Within DD-PBE0 on HSE06 geometries, Hf_{In}–V_{In} in GaInO₄Zn (space group P2/m) (Ga and Zn ordered in rows, charge -1, spin 1/2, on the In site with 6 O at a mean 2.19 Å and the In site with 6 O at a mean 2.19 Å, about C1 symmetry, nucleus: Zn with 5 O at 1.97 to 2.20 Å, 2.02 Å from the atom with the most spin) (remark: the isotropic part lacks core polarization) is found to have a ⁶⁷Zn Fermi contact parameter a of -17.5 MHz and an axial hyperfine parameter b(⁶⁷Zn) (where A∥ = a + 2b) of 1.96 MHz.
Within rev-vdW-DF2, Al(CH3CH(CH2)CH3)Br adsorbed on Al-terminated Al3Ti(110) is found to have a net charge of the adsorbed species by Bader analysis of -0.55 e, a change in work function due to adsorption of one adsorbate per 1.4 nm² of 0.00 eV and a largest harmonic frequency of the adsorbed species of 3000 cm⁻¹.
H2O adsorbed on a full inhibitor layer of bis(dimethylamino)dimethylsilane (bound by SiMe2(NMe2)2 + H* → SiC4H12N* + C2H7N; 0.7 per nm²) on methylated a-SiO₂ (SiOCH model) with 2.8 Si-CH₃ and 1.4 OH per nm² (1.45 nm² cell, gas at 10 Pa) was studied in transition-state theory on HSE06-D3(BJ)//r2SCAN+rVV10 (remark: r2SCAN+rVV10 missed its lab check on layers' densities and losses; one patch of a glass that a learned potential made; the slab may have a lower form), where its log10 of the equilibrium site occupancy (fraction of sites) by the intact molecule at 250 °C, neglecting reactions equals -8.0.
the reaction TaCp(NH)(CO)* → TaCp(CO)* + NH* on N-terminated ε-TaN(10-11) was studied in optB88-vdW//rev-vdW-DF2 (remark: this method puts whole depositions too far uphill), where its reaction energy at infinite separation of the adsorbed species equals -0.60 eV.
Within r2SCAN-D4/SMD//B3LYP-D4, HF₂⁻-mediated Sc–O bond scission in the Sc₂O₃ model cluster Sc(OH)F(H₂O)-OSc(OH)₂(H₂O) in water (3 further explicit waters, etchant at 1 mol/L, a path on which the metal first binds the new group) (remark: this method missed its lab check; includes the metal's uptake of water; the metal may hold too few waters; forms with a further bridge, which can be much lower, were left out) is found to have a Gibbs free energy of the product complex relative to the separated reactants at 25 °C of -109.6 kJ mol⁻¹.
Within r2SCAN+rVV10, single Cr adatom on a free-standing pristine 1H-WSe₂ monolayer (remark: not checked against measurements; assumes that the spin changes freely) is found to have a penetration barrier through the sheet from the landing site of 2.48 eV.
Within r2SCAN on HSE06 geometries, O on N's site next to a vacancy of Si in Si2N2O (space group Cmc21) (charge 0, spin 1/2, about C1 symmetry, nucleus: O with 2 Si at 1.62 to 1.64 Å, 3.56 Å from the atom with the most spin) is found to have a quadrupolar coupling constant χ of oxygen-17 of -5.51 MHz and an atomic spin population (Voronoi partitioning) of 0.018 electrons.
Ni(CH3CH(CH3)NCHCNCH(CH3)CH3)(iPr-dad) adsorbed on Si-terminated NiSi2(111) (iPr-dad: 1,4-diisopropyl-1,4-diazabutadiene) was studied in rev-vdW-DF2, where its length of the longest C-N bond within the adsorbed species equals 1.49 angstrom, its length of the longest Ni-C bond within the adsorbed species equals 2.10 angstrom and its intramolecular Ni–N bond length of the adsorbed species equals 1.92 angstrom.
Within LDA on r2SCAN geometries, the IDB* configuration of the (101̄0) inversion domain boundary in InN (space group P6₃mc) (under 2% tensile biaxial strain in the plane) (remark: not checked against measurements) is found to have a fault energy per unit area of 173 mJ/m².
The reaction C=C + H2O → C(OH)-CH of one molecule with one C=C bond in amorphous hydrogenated carbon (a-C:H) containing 36 at.% hydrogen (C₉₆H₅₄ model) (mean over 3 typical bonds) was studied in r2SCAN on r2SCAN+rVV10 geometries (remark: the same calculation in r2SCAN+rVV10 missed its lab check on reaction energies; the glass is a bond-switching model), where its overall reaction energy from the free gas molecule and guest-free glass to the product (negative if downhill) equals 0.79 eV.
Within r2SCAN + Boltzmann transport with a constant mean free path, AlPt₃ (space group Pm3̄m) (r2SCAN structure) (remark: this method missed its lab check; the lattice has imaginary phonons at 295 K in one or more functionals) is found to have an apparent Hall density at T = 295 K based on the magnitude of the average RH of 3.18 ×10²² cm⁻³ and a Hall mobility per nanometre of carrier mean free path (T = 295 K) of 1.99 cm2/V·s.
an anatase cell of 8 TiO₂ units with 1 Al and 1 Ta occupying Ti positions (lowest arrangement found, stress-free, space group P-42m) was studied in HSE06 on r2SCAN+rVV10 geometries (remark: not checked against measurements), where its calculated band gap Eg equals 3.7 eV.
The etch step (*Si)GeHCl2 → *SiH + GeCl2(g) (GeCl2 leaving) on Si(111), with one H on each top Si atom (1.15 nm² cell) was studied in HSE06-D3(BJ)//r2SCAN+rVV10 with a CCSD(T) cluster correction (remark: r2SCAN+rVV10 missed its lab check on barriers), where its reaction barrier equals 1.73 eV and its transition-state energy relative to the adsorbed products equals 1.12 eV.
Rh(CH₃)(CO)₂* → Rh(CO)₂* + CH₃* on Rh(111) was studied in rev-vdW-DF2, where its stretched Rh-C bond length in the TS geometry (bond breaking) equals 2.44 angstrom, its abs(ν_imag) at the TS, rigid slab equals 58 cm⁻¹, its Bader charge on the adsorbate in the transition state (net) equals -0.49 e and its ZPE(TS) − ZPE(reactant state) equals -0.06 eV.
an isolated S⁰–Co⁰ atom pair (lowest electronic state found, relative to the separate atoms) was studied in scalar-relativistic ωB97M-V (remark: not checked against measurements), where its potential energy of interaction with the atoms 1.1 Å apart equals 33.36 eV, its potential energy of interaction with the atoms 1.2 Å apart equals 20.37 eV, its potential energy of interaction with the atoms 1.3 Å apart equals 11.81 eV, its potential energy of interaction with the atoms 1.4 Å apart equals 5.788 eV, its potential energy of interaction with the atoms 1.5 Å apart equals 1.875 eV and its potential energy of interaction with the atoms 1.6 Å apart equals -0.585 eV.
acetic acid adsorbed on bare wurtzite ZnO(10-10) (coverage 0.75 per nm², reacted: split into C2H3O2 (on Zn) and H (on O), 1 O-H bond opened) was studied in r2SCAN+rVV10, where its net Bader charge of the original adsorbate species equals -0.11 e and its adsorption-induced vacuum level shift equals -0.34 eV.
Within PBEsol on r2SCAN geometries, Ga interstitial in a-TaN (relaxed from the largest voids, mean over sites) (remark: not checked against measurements; a learned potential made the glass; the glass settled further at some sites) is found to have a solution energy with respect to elemental bulk Ga of 0.97 eV.
Within optB88-vdW//r2SCAN+rVV10, the reaction MoO2Cl2 → MoOCl2* + O* at a full inhibitor layer of acetylacetone (enol) (bound by Hacac → C5H7O2* + ½ H2; 2.7 per nm²) on bare W(110) (1.48 nm² cell) (remark: not checked against measurements; from a constrained structure, not a true saddle; the top may be a constrained point on the way into the layer) is found to have an apparent activation energy relative to the separated reactants of -0.20 eV and a ΔE‡ shift of the TS level by the inhibitor (inhibited − uninhibited, best site on each) of 4.09 eV.
Within ωB97M-V//ωB97X-D3(BJ), the gas-phase dissociation AsH2Me → AsHMe + H (remark: not checked against measurements) is found to have a BDE(0 K) of 3.06 eV.
Within CCSD(T)//ωB97X-D3(BJ), the fragmentation of an isolated GeH₂(AsH₃) molecule into GeH₂⁻ and AsH₃ upon electron attachment (remark: not checked against measurements) is found to have a thermodynamic threshold energy at 0 K of -0.43 eV.
a single W adatom on Mo(110) with In in a quarter of its top layer was studied in RPBE (remark: the same calculation in r2SCAN+rVV10 missed its lab check on metal adatoms; the added element's arrangement is assumed), where its adatom binding energy relative to the free atom (negative = bound) equals -5.781 eV.
Within ωB97M-V//ωB97X-D3(BJ), I⁻ formation from gas-phase CrI⁻ by Cr atom loss (remark: not checked against measurements; a ground state's spin is unsure) is found to have a 0 K dissociation energy of 1.00 eV.
oxygen vacancy with 2 incorporated hydrogen atoms near the interface of amorphous Al₂O₃ on amorphous SiO₂ (2.1 Å into the amorphous Al2O3 from interface 1) was studied in TASK (remark: one site in one model; a metastable level in HSE06; the same calculation in HSE06 missed its lab check), where its thermodynamic charge-state transition energy (+2/+1) measured from the valence band top of amorphous Al₂O₃ equals 4.36 eV and its thermodynamic charge-state transition energy (+1/0) measured from the valence band top of amorphous Al₂O₃ equals 0.69 eV.
Within transition-state theory on CCSD(T)//PBE0-D3(BJ), the gas-phase reaction BiH2(OiPr) → BiH + iPrOH (remark: not checked against measurements; the products need a change of spin) is found to have a log10(k∞/s⁻¹) at 200 °C of -2.8, a log10(k∞/s⁻¹) at 300 °C of 0.0 and a log10(k∞/s⁻¹) at 400 °C of 2.0.
CH₃CH₂C(ads) on Al₃Ta(110) with Al termination was studied in RPBE//rev-vdW-DF2 (remark: the same calculation in rev-vdW-DF2 missed its lab check), where its formation energy relative to CH₄(g) and H₂(g) equals 3.48 eV.
A Zn atom (bonded to 5 O; 3.46 Å from the defect) at an O vacancy holding one H (charge +1; as H on metal; the missing O was bonded to 3 In; nearest metals In at 2.1 Å, In at 2.2 Å, In at 2.6 Å, Zn at 3.3 Å and Zn at 3.5 Å) in amorphous mixed oxide of indium, gallium and zinc in the atomic proportions 3:1:2 was studied in HSE06 on r2SCAN geometries (remark: such values missed their lab check; a learned potential made the glass), where its ⁶⁷Zn C_Q equals 6.5 MHz.
Within one-shot HSE06 on r2SCAN+rVV10 orbitals and geometries, a free-standing (110) film of 8 cation layers cut from polar orthorhombic (Pca21) ZrO2 (polar axis c, with 3 HF taken up on each face per 37 Å² cell) (remark: not checked against measurements; sensitive to the arrangement of H) is found to have a shift in bulk-based ionization potential from the bare-slab value (averaged over both surfaces) of 1.76 eV.
splitting of C₂H₄(ads) into 2 CH₂(ads) fragments over Si-terminated tetragonal WSi₂ (112) was studied in harmonic transition-state theory on r2SCAN+rVV10//rev-vdW-DF2 (remark: the same calculation in rev-vdW-DF2 missed its lab check on barriers; the surface itself rearranges), where its 300 °C reverse rate constant per site at unit coverages, log10(k/s⁻¹) equals -1.6.
Within PBE0-D3(BJ), the gas-phase reaction RuO4 → RuO3 + O (remark: not checked against measurements) is found to have a ΔrH(298 K) of 372.8 kJ mol⁻¹ and a reaction entropy at 298 K and 1 bar of 162 J/(mol K).
Within r2SCAN+rVV10, one He atom on free-standing pristine monolayer 1H-WS2 is found to have a ZPE correction to the energy of the transition state for passing through, relative to the free gas of 0.114 eV.
Within rev-vdW-DF2, an ordered monolayer of the thiol C6HF5S (R-SH → RS* + H*, R = pentafluorophenyl, H* on a surface anion) on unmodified HfO₂(1̄11) in the monoclinic phase (2.29 molecules per nm², 1 per cell) (remark: this kind of calculation missed its lab check; such changes were mostly too negative) is found to have a ΔΦ (vacuum level shift, no band bending) of 0.19 eV.
the gas-phase dissociation ReO2Cl → ReO2 + Cl was studied in B2GP-PLYP-D3(BJ)//ωB97X-D3(BJ) (remark: not checked against measurements), where its BDE(0 K) equals 4.94 eV.